Computed values

tetragonal ordered Sr0.75Ca0.25Cl2 (I4/mmm)
functional: r2SCAN meta-GGA
formation energy from the elements: -2.81 eV atom⁻¹

rhombohedral ordered MgS0.2Se0.2Te0.6 (R3m)
functional: rev-vdW-DF2
remark: doubtful: it includes the strain energy of another functional's geometry
formation energy from the elements: -1.06 eV atom⁻¹

rhombohedral PbLu2Br2 (R-3m)
functional: HSE06+D3(BJ)
formation energy from the elements: -1.41 eV atom⁻¹

orthorhombic AlIn3NSb3 (Amm2)
functional: PET-MAD-S 1.6 (machine-learned potential)
formation energy from the elements: -0.03 eV atom⁻¹

tetragonal InNiRh2B (P4/mmm)
functional: OFR2
formation energy from the elements: -0.37 eV atom⁻¹

tetragonal Ru2YP2 (I4/mmm)
functional: BEEF-vdW
formation energy from the elements: -1.01 eV atom⁻¹

InGaSSe (Cm)
functional: optB88-vdW
remark: doubtful: it includes the strain energy of another functional's geometry
formation energy from the elements: -0.62 eV atom⁻¹

cubic AuK4Cl3 (Pm-3m)
functional: r2SCAN meta-GGA
formation energy from the elements: -1.71 eV atom⁻¹

monoclinic AgBSe2 (Cc)
functional: PET-MAD-S 1.6 (machine-learned potential)
formation energy from the elements: -0.14 eV atom⁻¹

BaGaAlSe4 (P4/nbm)
functional: PET-MAD-S 1.6 (machine-learned potential)
formation energy from the elements: -1.41 eV atom⁻¹

rhombohedral BAl6P6As (R3m)
functional: PET-MAD-S 1.6 (machine-learned potential)
formation energy from the elements: -0.55 eV atom⁻¹

rhombohedral ZnCo4Cr3 (R-3m)
functional: r2SCAN+rVV10
formation energy from the elements: 0.16 eV atom⁻¹

AlInPBi (Pmm2)
functional: DFT-LDA
formation energy from the elements: -0.08 eV atom⁻¹

cubic PdPt6Mg (Fm-3m)
functional: HSE06 hybrid DFT
formation energy from the elements: -0.39 eV atom⁻¹

cubic AgCu2 (Fd-3m)
functional: rMS-RPBEl
formation energy from the elements: 0.07 eV atom⁻¹

tetragonal ordered ZnS0.5Se0.25Te0.25 (P4mm)
functional: SCAN
formation energy from the elements: -0.47 eV atom⁻¹

monoclinic AlInBP3 (Cm)
functional: MS-B86bl
remark: doubtful: it includes the strain energy of another functional's geometry
formation energy from the elements: -0.26 eV atom⁻¹

tetragonal CuPt (P4/nmm)
functional: r2SCAN+SOC
formation energy from the elements: -0.10 eV atom⁻¹

rhombohedral HfSeH2 (R3m)
functional: vdW-DF3-opt1
formation energy from the elements: -0.87 eV atom⁻¹

trigonal Sn3TiS4Se4 (P3m1)
functional: DFT-LDA
remark: doubtful: it includes the strain energy of another functional's geometry
formation energy from the elements: -0.63 eV atom⁻¹

Cu2Sc2STe3 (C2)
functional: HSE06 hybrid DFT
formation energy from the elements: -1.04 eV atom⁻¹

trigonal Sc3SbBi2 (P-3m1)
functional: HSE06 hybrid DFT
formation energy from the elements: -0.96 eV atom⁻¹

monoclinic AgKO2 (C2/c)
functional: MACE-MPA-0 (machine-learned potential)
formation energy from the elements: -0.80 eV atom⁻¹

monoclinic Pt2HfS2Se4 (C2/m)
functional: HSE06+D3(BJ)
formation energy from the elements: -0.86 eV atom⁻¹